We ran PBEsol on the band of the antisymmetric N-C stretch of CH3 bonded to N (mixed with the rock of CH3 bonded to N; bend of OH bonded to Si; the lower in wavenumber of 2 such; one mode per cell) at the reacting site before the step O-Hf(C5H5)(NMe2)2* → O-HfH(C5H5)(NMe2)* + MeN=CH2 (earlier: HfCp(NMe2)3 binds at O-H and loses NMe2 as HNMe2) on low-cristobalite SiO₂(101) (single-silanol coverage: 4.9 nm⁻²) (cell covering 1.6 square nanometres) (remark: not checked against measurements; rough, from few k-points) and found that its infrared intensity (per cell, summed over both in-plane directions) is 21 km/mol.

When the band of the Si-H stretch of SiH3 bonded to Si (2 modes per cell) at the reacting site after the step Si2H6(g) → Si2H5* + H* (at two bonded surface atoms (bare Si and bare Si)) on otherwise H-covered Si(110) (1.3 nm² cell) is calculated with PBEsol (remark: not checked against measurements; the product may have lower forms), the infrared intensity (per cell, field normal to the surface) is 61 km/mol.